[vdW-DF-cx] AlNi₆Zr (space group P4/mmm): density of states N(E) averaged over approximately E_F ± 0.2 eV = 0.749 states/eV per atom
[PET-OMAD-S (machine-learned potential)] Rb₂SnTe₄Zn (space group I4̄2m), in the unit cell of Rb₂ZnGeTe₄: min. optical phonon freq. at Γ (imag. as negative) = 37.56 cm⁻¹
[DFT (PBEsol)] GeN₄SnZn₂ (space group Pc): effective mass of electrons = 0.11 m0
[hybrid DFT (HSE06)] Ba₂CrNbO₆ (space group Fm3̄m) (remark: not the ground state): magnetization M = 0.3 μB/atom
[hybrid DFT (HSE06)] InMg₆Sn (space group P4/mmm): density of states N(E) averaged over approximately E_F ± 0.2 eV = 0.284 states/eV per atom
[DFT (r2SCAN)] BaO₇SrV₂ (space group C2): static relative permittivity = 10
[DFT-LDA] TaNb2 (space group Fd-3m): V/N = 18 Å³ per atom
[OFR2] B₅BiP₃Sb (space group R3m): density of states N(E) averaged over approximately E_F ± 0.2 eV = 0.075 states/eV per atom
[PET-OMat-S (machine-learned potential)] AlGaN₅Y₃ (space group R3m), in the unit cell of In₃GaAlN₅: min. optical phonon freq. at Γ (imag. as negative) = -29.48 cm⁻¹
[r2SCAN+D4] Mg4Zn3CdIn4 (space group P-43m): density of states N(E) averaged over approximately E_F ± 0.4 eV = 0.333 states/eV per atom, ΔH_mix relative to MgZnIn (F4̄3m) and MgCdIn (F4̄3m) = 1.748 meV atom⁻¹
[PBEsol+DMFT] FI₃Rb₂V (space group Immm): calculated band gap = 2.5 eV
[rMGGAC] La₂PtS (space group R3̄m), in the unit cell of La₂PtSe: density of states N(E) averaged over approximately E_F ± 0.2 eV = 0.670 states/eV per atom, average band velocity magnitude at E_F = 2.492 10⁵ m/s
[vdW-DF3-opt2] Pt₅Se₆Te₄ (space group P3m1), +0.75% uniaxial deformation along [112̄0]: density of states N(E) averaged over approximately E_F ± 0.4 eV = 0.345 states/eV per atom
[DFT (r2SCAN)] Ba₂O₆SnTa (space group P4/mmm): min. optical phonon freq. at Γ (imag. as negative) = 64.17 cm⁻¹
[HSE06+D3] InSiTe₃ (space group P3̄1m), -1.6% uniaxial deformation along [11̄00]: calculated band gap = 1.0 eV
[hybrid DFT (HSE06)] CuFe₃Ge₂Ni₂ (space group Fmmm): density of states N(E) averaged over approximately E_F ± 0.2 eV = 0.377 states/eV per atom, spin polarization ratio near the Fermi energy = -26.65 %, highest spin moment of any atom = 3.231 Bohr magnetons
[MACE-MPA-0 (machine-learned potential)] CdSn₈Zn₃ (space group Pm3̄m): formation enthalpy = 0.1 eV per atom
[hybrid DFT (HSE06)] CdHgMn₂Te₄ (space group P3m1) (remark: not the ground state): magnetization M = 1.2 μB/atom
[DFT (r2SCAN)] AlZr₅ (space group Cmmm) (remark: without LO-TO splitting): highest phonon wavenumber at q = 0 (without LO–TO splitting) = 249 cm⁻¹
[DFT (r2SCAN)] Ag₃Au (space group Fmmm): V/N = 17 Å³ per atom
[PBEsol+D3] Cd₃S₂Te₃Zn₂ (space group Imm2): calculated band gap = 0.7 eV
[r2SCAN+D3(BJ)] 3R-molybdenum disulfide (space group R3m), -1.5% uniaxial deformation along [112̄0]: calculated lowest direct bandgap = 1.873 eV
[hybrid DFT (HSE06)] B₆V₂W (space group R3̄m): V/N = 8 Å³ per atom
[DFT (r2SCAN)] Ba₂C₄CaMgO₁₂ (space group Pm) (remark: without LO-TO splitting): highest phonon wavenumber at q = 0 (without LO–TO splitting) = 1534 cm⁻¹
[GW (G₀W₀@HSE06)] LiNbO2 (space group P63/mmc): calculated lowest direct bandgap = 2.711 eV
[hybrid DFT (HSE06)] strontium nickelate (space group P6₃mc): V/N = 12 Å³ per atom
[DFT (PBEsol)] BiK₃O₉Ta₂ (space group P3̄m1), under biaxial strain of +0.75% in the (0001) plane (remark: without LO-TO splitting): highest phonon wavenumber at q = 0 (without LO–TO splitting) = 856 cm⁻¹
[DFT (r2SCAN)] Si₄Sn (space group Imm2), in the unit cell of GeSi₄: calculated lowest direct bandgap = 0.409 eV
[DFT (PBEsol)] silver aluminum sulfide (space group P3m1), +2.25% [0001]/[112̄0] shear strain: ΔE vs. the undeformed cell = 0.679 meV atom⁻¹, tangential stress = 0.543 GPa
[DD-RSH-CAM+SOC] cotunnite-type ZrO2 (space group Pnma): calculated band gap = 5.2 eV [measured: ZrO2 (phase not stated): band gap 5.8 eV (gate oxide)]
[SCAN+rVV10] AgRbS (space group P6̄m2): effective mass of electrons = 0.13 m0
[DFT-LDA] PbS₄Zn₃ (space group I4̄2m): effective mass of electrons = 0.41 m0